DFT results

Calculations on sulphur monoxide (SO) in No. 2 with r²SCAN+rVV10 yield a calculated E_g^dir of 2.06 eV. With r2SCAN, we obtain for La3AuO6 in P21/c a magnetization M of 0.0 μB/atom.